First-principles data

- HfRh [P4/mmm]: TM average DOS within approximately ±0.2 eV of the Fermi level 0.963 states/eV per atom, average band velocity magnitude at E_F 5.083 10⁵ m/s
- ZrPt2Cu [I4/mmm]: PBEsol average DOS within approximately ±0.2 eV of the Fermi level 0.389 states/eV per atom, average band velocity magnitude at E_F 5.521 10⁵ m/s
- U₂Hf [No. 191]: HSE06 average DOS within approximately ±0.2 eV of the Fermi level 0.958 states/eV per atom, average band velocity magnitude at E_F 3.495 10⁵ m/s
- LaIrAg [Imma]: HISS+SOC average DOS within approximately ±0.2 eV of the Fermi level 0.313 states/eV per atom
- MgScRhPt [No. 216]: r2SCAN average DOS within approximately ±0.2 eV of the Fermi level 0.451 states/eV per atom, average band velocity magnitude at E_F 4.173 10⁵ m/s, Voigt–Reuss–Hill shear modulus 42.35 GPa, E_Hill 115.6 GPa, elastic stiffness constant C11 168.5 GPa, elastic stiffness constant C12 130.6 GPa
- Fe6SiGe [P4/mmm], spins alternating (100) planes: PBEsol average DOS within approximately ±0.2 eV of the Fermi level 1.168 states/eV per atom, spin polarization near the Fermi level -8.44 %, maximum local spin moment 2.737 μB, energy difference E − E(FM start) 104.7 meV per Fe atom
- Mn2Co4AlGe [R-3m]: optPBE-vdW average DOS within approximately ±0.2 eV of the Fermi level 0.414 states/eV per atom, spin polarization near the Fermi level 89.74 %, maximum local spin moment 2.852 μB
- AlB₂N₂Sb [No. 44]: r2SCAN average DOS within approximately ±0.2 eV of the Fermi level 0.174 states/eV per atom